According to harmonic transition-state theory on optB88-vdW//rev-vdW-DF2, the dissociation AlH(Me-amd)* → AlH* + Me-amd* on the Al/Ru-terminated RuAl(110) surface (Me-amd: N,N'-dimethylacetamidinate) (remark: the same calculation in rev-vdW-DF2 missed its lab check on barriers; only an estimate, as no saddle converged) has a log10 of the forward rate constant in s⁻¹ (200 °C) of -0.2, a log10 of the forward rate constant in s⁻¹ (300 °C) of 1.7, a log10 of the forward rate constant in s⁻¹ (400 °C) of 3.0 and a log10 of the backward rate constant in s⁻¹ (300 °C, per site at unit coverages) of 9.5.